DFT results

a-InGaZnO4 at a low density of 4.75 g/cm³, O atom (bonded to 1 Ga and 2 Zn; 3.27 Å from the defect) at interstitial H (charge +1; as a hydroxyl; nearest metals Zn at 2.5 Å, In at 2.6 Å, Ga at 2.6 Å, Zn at 2.6 Å and Zn at 2.8 Å)
functional: LAK on r2SCAN geometries
remark: such values missed their lab check; a learned potential made the glass; includes a lasting rearrangement of the glass
¹⁷O C_Q: 4.63 MHz

amorphous indium gallium oxide with an atomic In:Ga ratio of 3:1, O atom (bonded to 4 In at 2.07 to 2.21 Å), defect-free, quenched sample 1
functional: LAK on r2SCAN geometries
remark: such values missed their lab check; a learned potential made the glass
¹⁷O C_Q: 1.82 MHz

amorphous In-Ga-Zn oxide (In:Ga:Zn = 1:1:2), O atom (bonded to 1 In and 2 Zn at 1.91 to 2.14 Å), defect-free, quenched sample 4
functional: LAK on r2SCAN geometries
remark: such values missed their lab check; a learned potential made the glass
¹⁷O C_Q: 2.53 MHz

amorphous gallium zinc oxide with an atomic Ga:Zn ratio of 5:1, O atom (bonded to 3 Ga; 3.05 Å from the defect) at interstitial H (charge +1; as a hydroxyl; nearest metals Zn at 2.4 Å, Ga at 2.6 Å, Ga at 2.6 Å, Zn at 2.8 Å and Zn at 2.8 Å)
functional: r²SCAN
remark: such values missed their lab check; a learned potential made the glass
¹⁷O C_Q: 6.03 MHz
EFG asymmetry parameter η: 0.69

amorphous indium gallium zinc oxide with an atomic ratio of In:Ga:Zn = 4:2:3, O atom (bonded to 1 In, 1 Ga and 2 Zn; 3.79 Å from the defect) at interstitial H (charge +1; as a hydroxyl; nearest metals Ga at 2.5 Å, In at 2.5 Å, In at 2.6 Å, Ga at 2.7 Å and In at 2.8 Å)
functional: HSE06 on r2SCAN geometries
remark: such values missed their lab check; a learned potential made the glass
¹⁷O C_Q: 2.94 MHz

amorphous indium gallium zinc oxide with an atomic ratio of In:Ga:Zn = 1:3:2, O atom (bonded to 1 Ga and 2 Zn; 3.27 Å from the defect) at an O vacancy holding one H (charge -1; as H on metal; the missing O was bonded to 1 In, 1 Ga and 1 Zn; nearest metals Zn at 1.5 Å, Ga at 1.6 Å, In at 2.4 Å, Ga at 3.1 Å and Zn at 3.3 Å)
functional: LAK on r2SCAN geometries
remark: such values missed their lab check; a learned potential made the glass; the structure isn't a minimum in HSE06; metals trap two of the electrons, and in HSE06 such forms are almost never as stable as charge +1; the sign means little, as η is near 1
¹⁷O C_Q: 3.32 MHz

amorphous In-Ga-Zn oxide (In:Ga:Zn = 4:1:1), O atom (bonded to 2 In, 1 Ga and 1 Zn; 3.30 Å from the defect) at interstitial H (charge +1; as a hydroxyl; nearest metals Ga at 2.4 Å, In at 2.6 Å, In at 2.6 Å, In at 2.9 Å and Ga at 3.2 Å)
functional: r²SCAN
remark: such values missed their lab check; a learned potential made the glass
¹⁷O C_Q: 1.52 MHz
EFG asymmetry parameter η: 0.39

amorphous indium gallium zinc oxide with an atomic ratio of In:Ga:Zn = 2:1:1, O atom (bonded to 3 In and 1 Zn; 3.16 Å from the defect) at an O vacancy (charge 0; the missing O was bonded to 1 Ga and 2 Zn; nearest metals Ga at 1.6 Å, Zn at 1.6 Å, Zn at 2.8 Å, Zn at 3.0 Å and Zn at 3.3 Å)
functional: r²SCAN
remark: such values missed their lab check; a learned potential made the glass
¹⁷O C_Q: 4.04 MHz
EFG asymmetry parameter η: 0.41

amorphous indium zinc oxide with an atomic In:Zn ratio of 5:1, O atom (bonded to 4 In; 2.14 Å from the defect) at an O vacancy (charge +2; the missing O was bonded to 3 In; nearest metals In at 2.0 Å, In at 2.3 Å, In at 2.7 Å, In at 3.2 Å and In at 3.3 Å)
functional: HSE06 on r2SCAN geometries
remark: such values missed their lab check; a learned potential made the glass
¹⁷O C_Q: -3.67 MHz

amorphous In-Ga oxide (In:Ga = 2:1), O atom (bonded to 3 In and 1 Ga; 3.85 Å from the defect) at an O vacancy holding one H (charge +1; as H on metal; the missing O was bonded to 2 In and 1 Ga; nearest metals Ga at 1.9 Å, In at 2.0 Å, In at 2.1 Å, Ga at 3.4 Å and In at 3.6 Å)
functional: r²SCAN
remark: such values missed their lab check; a learned potential made the glass
¹⁷O C_Q: -1.67 MHz
EFG asymmetry parameter η: 0.38

amorphous Ga2O3, O atom (bonded to 3 Ga at 1.84 to 1.97 Å), defect-free, quenched sample 4
functional: r2SCAN with semicore states
remark: such values missed their lab check; a learned potential made the glass
¹⁷O C_Q: 4.67 MHz

amorphous In-Ga oxide (In:Ga = 1:1), O atom (bonded to 1 In and 2 Ga; 3.43 Å from the defect) at an O vacancy (charge 0; the missing O was bonded to 3 In and 1 Ga; nearest metals Ga at 1.7 Å, In at 2.0 Å, In at 2.5 Å, In at 2.7 Å and In at 3.2 Å)
functional: r²SCAN
remark: such values missed their lab check; a learned potential made the glass; it may ionize in a larger cell
¹⁷O C_Q: 4.95 MHz
EFG asymmetry parameter η: 0.86